First-principles data

## ScTi2Os3 (space group P4/mmm)
r2SCAN results
electrical resistivity due to phonon scattering at 300 K in the direction of highest conductivity, calculated with r²SCAN: 4.89 uOhm cm
r2SCAN electrical resistivity anisotropy ratio (max/min): 1.33
phonon-limited resistivity at 77 K from the Ziman formula (r2SCAN): 0.68 uOhm cm
r2SCAN relative temperature coefficient of the electron-phonon resistivity, d(ln ρ)/dT, at 300 K: 0.38 % per K
electron mean free time in the Drude model at 300 K: 29.4 fs
unscreened plasma frequency ω_p from the r²SCAN functional: 5.59 eV

## Ca2CdIn (space group Fm-3m)
r2SCAN results
electrical resistivity due to phonon scattering at 300 K in the direction of highest conductivity, calculated with r²SCAN: 19.47 uOhm cm
r2SCAN electrical resistivity anisotropy ratio (max/min): 1
phonon-limited resistivity at 77 K from the Ziman formula (r2SCAN): 4.41 uOhm cm
r2SCAN relative temperature coefficient of the electron-phonon resistivity, d(ln ρ)/dT, at 300 K: 0.34 % per K
electron transport lifetime τ_tr at 300 K (Drude model, r2SCAN): 8.7 fs
unscreened plasma frequency ω_p from the r²SCAN functional: 5.37 eV

## hexagonal LiNiSn (space group P6₃/mmc)
r2SCAN results
electrical resistivity due to phonon scattering at 300 K in the direction of highest conductivity, calculated with r²SCAN: 10.15 uOhm cm
r2SCAN electrical resistivity anisotropy ratio (max/min): 1.26
phonon-limited resistivity at 77 K from the Ziman formula (r2SCAN): 2.03 uOhm cm
r2SCAN relative temperature coefficient of the electron-phonon resistivity, d(ln ρ)/dT, at 300 K: 0.357 % per K
electron transport lifetime τ_tr at 300 K (Drude model, r2SCAN): 12.1 fs
unscreened plasma frequency ω_p from the r²SCAN functional: 6.08 eV

## hexagonal CaBeSi (space group P6̄m2)
r2SCAN results
electrical resistivity due to phonon scattering at 300 K in the direction of highest conductivity, calculated with r²SCAN: 29.34 uOhm cm
r2SCAN electrical resistivity anisotropy ratio (max/min): 1.77
phonon-limited resistivity at 77 K from the Ziman formula (r2SCAN): 3.05 uOhm cm
r2SCAN relative temperature coefficient of the electron-phonon resistivity, d(ln ρ)/dT, at 300 K: 0.43 % per K
electron transport lifetime τ_tr at 300 K (Drude model, r2SCAN): 12.4 fs
unscreened plasma frequency ω_p from the r²SCAN functional: 3.39 eV

## rhombohedral Y₂PS (space group R3̄m)
r2SCAN results
electrical resistivity due to phonon scattering at 300 K in the direction of highest conductivity, calculated with r²SCAN: 14.61 uOhm cm
r2SCAN electrical resistivity anisotropy ratio (max/min): 1.12
phonon-limited resistivity at 77 K from the Ziman formula (r2SCAN): 1.91 uOhm cm
r2SCAN relative temperature coefficient of the electron-phonon resistivity, d(ln ρ)/dT, at 300 K: 0.378 % per K
electron transport lifetime τ_tr at 300 K (Drude model, r2SCAN): 12.0 fs
unscreened plasma frequency ω_p from the r²SCAN functional: 5.18 eV

## cubic YRh₃C (space group Pm3̄m)
r2SCAN results
electrical resistivity due to phonon scattering at 300 K in the direction of highest conductivity, calculated with r²SCAN: 25.03 uOhm cm
r2SCAN electrical resistivity anisotropy ratio (max/min): 1
phonon-limited resistivity at 77 K from the Ziman formula (r2SCAN): 4.05 uOhm cm
r2SCAN relative temperature coefficient of the electron-phonon resistivity, d(ln ρ)/dT, at 300 K: 0.38 % per K
electron transport lifetime τ_tr at 300 K (Drude model, r2SCAN): 50.9 fs
unscreened plasma frequency ω_p from the r²SCAN functional: 1.96 eV

## cubic NaHg₃ (space group Pm3̄m)
r2SCAN results
electrical resistivity due to phonon scattering at 300 K in the direction of highest conductivity, calculated with r²SCAN: 22.77 uOhm cm
r2SCAN electrical resistivity anisotropy ratio (max/min): 1
phonon-limited resistivity at 77 K from the Ziman formula (r2SCAN): 5.57 uOhm cm
r2SCAN relative temperature coefficient of the electron-phonon resistivity, d(ln ρ)/dT, at 300 K: 0.34 % per K
electron mean free time in the Drude model at 300 K: 6.3 fs
unscreened plasma frequency ω_p from the r²SCAN functional: 5.85 eV

## hexagonal SrInSn (space group P6₃mc)
r2SCAN results
electrical resistivity due to phonon scattering at 300 K in the direction of highest conductivity, calculated with r²SCAN: 30.03 uOhm cm
r2SCAN electrical resistivity anisotropy ratio (max/min): 3.99
phonon-limited resistivity at 77 K from the Ziman formula (r2SCAN): 13.94 uOhm cm
r2SCAN relative temperature coefficient of the electron-phonon resistivity, d(ln ρ)/dT, at 300 K: 0.339 % per K
electron transport lifetime τ_tr at 300 K (Drude model, r2SCAN): 6.7 fs
unscreened plasma frequency ω_p from the r²SCAN functional: 3.48 eV

## ScBe5 (space group P6/mmm)
r2SCAN results
electrical resistivity due to phonon scattering at 300 K in the direction of highest conductivity, calculated with r²SCAN: 8.09 uOhm cm
r2SCAN electrical resistivity anisotropy ratio (max/min): 1.27
phonon-limited resistivity at 77 K from the Ziman formula (r2SCAN): 0.48 uOhm cm
r2SCAN relative temperature coefficient of the electron-phonon resistivity, d(ln ρ)/dT, at 300 K: 0.51 % per K
electron mean free time in the Drude model at 300 K: 17.6 fs
unscreened plasma frequency ω_p from the r²SCAN functional: 5.44 eV

## cubic LiPdTe (space group F4̄3m)
r2SCAN results
electrical resistivity due to phonon scattering at 300 K in the direction of highest conductivity, calculated with r²SCAN: 19.95 uOhm cm

## B2 NiGa (space group Pm-3m)
r2SCAN results
electrical resistivity due to phonon scattering at 300 K in the direction of highest conductivity, calculated with r²SCAN: 10.36 uOhm cm
r2SCAN electrical resistivity anisotropy ratio (max/min): 1
phonon-limited resistivity at 77 K from the Ziman formula (r2SCAN): 1.95 uOhm cm
r2SCAN relative temperature coefficient of the electron-phonon resistivity, d(ln ρ)/dT, at 300 K: 0.35 % per K
electron transport lifetime τ_tr at 300 K (Drude model, r2SCAN): 8.6 fs
unscreened plasma frequency ω_p from the r²SCAN functional: 7.39 eV

## cubic La₃TlN (space group Pm3̄m)
r2SCAN results
electrical resistivity due to phonon scattering at 300 K in the direction of highest conductivity, calculated with r²SCAN: 42.08 uOhm cm
r2SCAN electrical resistivity anisotropy ratio (max/min): 1
phonon-limited resistivity at 77 K from the Ziman formula (r2SCAN): 7.27 uOhm cm
r2SCAN relative temperature coefficient of the electron-phonon resistivity, d(ln ρ)/dT, at 300 K: 0.365 % per K
electron transport lifetime τ_tr at 300 K (Drude model, r2SCAN): 12.3 fs
unscreened plasma frequency ω_p from the r²SCAN functional: 3.07 eV

## cubic Y₃AlO (space group Pm3̄m)
r2SCAN results
electrical resistivity due to phonon scattering at 300 K in the direction of highest conductivity, calculated with r²SCAN: 31.24 uOhm cm

## beta-NiH
r2SCAN results
electrical resistivity due to phonon scattering at 300 K in the direction of highest conductivity, calculated with r²SCAN: 5.06 uOhm cm
r2SCAN electrical resistivity anisotropy ratio (max/min): 1
phonon-limited resistivity at 77 K from the Ziman formula (r2SCAN): 0.35 uOhm cm
r2SCAN relative temperature coefficient of the electron-phonon resistivity, d(ln ρ)/dT, at 300 K: 0.57 % per K
electron mean free time in the Drude model at 300 K: 28.4 fs
unscreened plasma frequency ω_p from the r²SCAN functional: 5.84 eV

## tetragonal Li₂PdH₂ (space group I4/mmm)
r2SCAN results
electrical resistivity due to phonon scattering at 300 K in the direction of highest conductivity, calculated with r²SCAN: 7.42 uOhm cm
r2SCAN electrical resistivity anisotropy ratio (max/min): 18.30
phonon-limited resistivity at 77 K from the Ziman formula (r2SCAN): 0.79 uOhm cm
phonon-limited TCR at 300 K: 0.559 % per K
electron transport lifetime τ_tr at 300 K (Drude model, r2SCAN): 42.7 fs
unscreened plasma frequency ω_p from the r²SCAN functional: 3.25 eV

## rock-salt LaTe (space group Fm-3m)
r2SCAN results
electrical resistivity due to phonon scattering at 300 K in the direction of highest conductivity, calculated with r²SCAN: 29.60 uOhm cm

## tetragonal Ba₂AuH₄ (space group I4/mmm)
r2SCAN results
electrical resistivity due to phonon scattering at 300 K in the direction of highest conductivity, calculated with r²SCAN: 20.18 uOhm cm

## orthorhombic HfMoB₂ (space group Amm2)
r2SCAN results
electrical resistivity due to phonon scattering at 300 K in the direction of highest conductivity, calculated with r²SCAN: 12.23 uOhm cm
r2SCAN electrical resistivity anisotropy ratio (max/min): 1.69
phonon-limited resistivity at 77 K from the Ziman formula (r2SCAN): 1.41 uOhm cm
phonon-limited TCR at 300 K: 0.448 % per K
electron transport lifetime τ_tr at 300 K (Drude model, r2SCAN): 41.3 fs
unscreened plasma frequency ω_p from the r²SCAN functional: 2.70 eV

## tetragonal Ca₂Pd (space group I4/mmm)
r2SCAN results
electrical resistivity due to phonon scattering at 300 K in the direction of highest conductivity, calculated with r²SCAN: 7.51 uOhm cm
r2SCAN electrical resistivity anisotropy ratio (max/min): 1.36
phonon-limited resistivity at 77 K from the Ziman formula (r2SCAN): 1.84 uOhm cm
r2SCAN relative temperature coefficient of the electron-phonon resistivity, d(ln ρ)/dT, at 300 K: 0.347 % per K
electron transport lifetime τ_tr at 300 K (Drude model, r2SCAN): 30.6 fs
unscreened plasma frequency ω_p from the r²SCAN functional: 4.19 eV

## cubic LiCu₂Si (space group Fm3̄m)
r2SCAN results
electrical resistivity due to phonon scattering at 300 K in the direction of highest conductivity, calculated with r²SCAN: 5.39 uOhm cm
r2SCAN electrical resistivity anisotropy ratio (max/min): 1
phonon-limited resistivity at 77 K from the Ziman formula (r2SCAN): 0.76 uOhm cm
phonon-limited TCR at 300 K: 0.38 % per K
electron transport lifetime τ_tr at 300 K (Drude model, r2SCAN): 15.1 fs
unscreened plasma frequency ω_p from the r²SCAN functional: 7.76 eV

## tetragonal Hf₂PdSb₃ (space group P4̄m2)
r2SCAN results
electrical resistivity due to phonon scattering at 300 K in the direction of highest conductivity, calculated with r²SCAN: 30.34 uOhm cm

## hexagonal YCuSi (space group P6₃/mmc)
r2SCAN results
electrical resistivity due to phonon scattering at 300 K in the direction of highest conductivity, calculated with r²SCAN: 36.46 uOhm cm
r2SCAN electrical resistivity anisotropy ratio (max/min): 2.54
phonon-limited resistivity at 77 K from the Ziman formula (r2SCAN): 6.20 uOhm cm
r2SCAN relative temperature coefficient of the electron-phonon resistivity, d(ln ρ)/dT, at 300 K: 0.37 % per K
electron transport lifetime τ_tr at 300 K (Drude model, r2SCAN): 13.3 fs
unscreened plasma frequency ω_p from the r²SCAN functional: 2.84 eV

## tetragonal MgCu₂Si₂ (space group I4/mmm)
r2SCAN results
electrical resistivity due to phonon scattering at 300 K in the direction of highest conductivity, calculated with r²SCAN: 9.39 uOhm cm
r2SCAN electrical resistivity anisotropy ratio (max/min): 1.09
phonon-limited resistivity at 77 K from the Ziman formula (r2SCAN): 1.48 uOhm cm
r2SCAN relative temperature coefficient of the electron-phonon resistivity, d(ln ρ)/dT, at 300 K: 0.38 % per K
electron transport lifetime τ_tr at 300 K (Drude model, r2SCAN): 11.8 fs
unscreened plasma frequency ω_p from the r²SCAN functional: 6.46 eV

## L10 PdZn (space group P4/mmm)
r2SCAN results
electrical resistivity due to phonon scattering at 300 K in the direction of highest conductivity, calculated with r²SCAN: 2.70 uOhm cm
r2SCAN electrical resistivity anisotropy ratio (max/min): 1.85
electron-phonon resistivity at 77 K in the Ziman approximation: 0.71 uOhm cm
r2SCAN relative temperature coefficient of the electron-phonon resistivity, d(ln ρ)/dT, at 300 K: 0.35 % per K
electron transport lifetime τ_tr at 300 K (Drude model, r2SCAN): 22.8 fs
unscreened plasma frequency ω_p from the r²SCAN functional: 7.43 eV

## cubic Y₄P₃ (space group Pm3̄m)
r2SCAN results
electrical resistivity due to phonon scattering at 300 K in the direction of highest conductivity, calculated with r²SCAN: 65.57 uOhm cm
r2SCAN electrical resistivity anisotropy ratio (max/min): 1
phonon-limited resistivity at 77 K from the Ziman formula (r2SCAN): 8.34 uOhm cm
r2SCAN relative temperature coefficient of the electron-phonon resistivity, d(ln ρ)/dT, at 300 K: 0.381 % per K
electron transport lifetime τ_tr at 300 K (Drude model, r2SCAN): 12.7 fs
unscreened plasma frequency ω_p from the r²SCAN functional: 2.42 eV

## hexagonal YMgPd (space group P6̄2m)
r2SCAN results
electrical resistivity due to phonon scattering at 300 K in the direction of highest conductivity, calculated with r²SCAN: 36.30 uOhm cm

## trigonal Li₇Pd₂ (space group P3̄m1)
r2SCAN results
electrical resistivity due to phonon scattering at 300 K in the direction of highest conductivity, calculated with r²SCAN: 12.83 uOhm cm
r2SCAN electrical resistivity anisotropy ratio (max/min): 1.21
phonon-limited resistivity at 77 K from the Ziman formula (r2SCAN): 2.26 uOhm cm
r2SCAN relative temperature coefficient of the electron-phonon resistivity, d(ln ρ)/dT, at 300 K: 0.38 % per K
electron transport lifetime τ_tr at 300 K (Drude model, r2SCAN): 12.8 fs
unscreened plasma frequency ω_p from the r²SCAN functional: 5.14 eV

## LaI2 (space group I4/mmm)
r2SCAN results
electrical resistivity due to phonon scattering at 300 K in the direction of highest conductivity, calculated with r²SCAN: 44.82 uOhm cm
r2SCAN electrical resistivity anisotropy ratio (max/min): 24.31
electron-phonon resistivity at 77 K in the Ziman approximation: 13.95 uOhm cm
r2SCAN relative temperature coefficient of the electron-phonon resistivity, d(ln ρ)/dT, at 300 K: 0.34 % per K
electron transport lifetime τ_tr at 300 K (Drude model, r2SCAN): 13.4 fs
unscreened plasma frequency ω_p from the r²SCAN functional: 2.35 eV

## SrPdSi3 (space group I4mm)
r2SCAN results
electrical resistivity due to phonon scattering at 300 K in the direction of highest conductivity, calculated with r²SCAN: 18.73 uOhm cm
r2SCAN electrical resistivity anisotropy ratio (max/min): 2.03
electron-phonon resistivity at 77 K in the Ziman approximation: 2.89 uOhm cm
r2SCAN relative temperature coefficient of the electron-phonon resistivity, d(ln ρ)/dT, at 300 K: 0.38 % per K
electron transport lifetime τ_tr at 300 K (Drude model, r2SCAN): 7.9 fs
unscreened plasma frequency ω_p from the r²SCAN functional: 5.26 eV

## hexagonal LaPtSi (space group P6̄m2)
r2SCAN results
electrical resistivity due to phonon scattering at 300 K in the direction of highest conductivity, calculated with r²SCAN: 35.82 uOhm cm
r2SCAN electrical resistivity anisotropy ratio (max/min): 6.49
phonon-limited resistivity at 77 K from the Ziman formula (r2SCAN): 9.56 uOhm cm
r2SCAN relative temperature coefficient of the electron-phonon resistivity, d(ln ρ)/dT, at 300 K: 0.35 % per K
electron transport lifetime τ_tr at 300 K (Drude model, r2SCAN): 5.0 fs
unscreened plasma frequency ω_p from the r²SCAN functional: 4.42 eV

## tetragonal Ca₂RhH₄ (space group I4/mmm)
r2SCAN results
electrical resistivity due to phonon scattering at 300 K in the direction of highest conductivity, calculated with r²SCAN: 23.27 uOhm cm

## hexagonal ThZnSi (space group P6₃/mmc)
r2SCAN results
electrical resistivity due to phonon scattering at 300 K in the direction of highest conductivity, calculated with r²SCAN: 17.35 uOhm cm
r2SCAN electrical resistivity anisotropy ratio (max/min): 1.39
phonon-limited resistivity at 77 K from the Ziman formula (r2SCAN): 3.16 uOhm cm
r2SCAN relative temperature coefficient of the electron-phonon resistivity, d(ln ρ)/dT, at 300 K: 0.36 % per K
electron transport lifetime τ_tr at 300 K (Drude model, r2SCAN): 30.5 fs
unscreened plasma frequency ω_p from the r²SCAN functional: 2.90 eV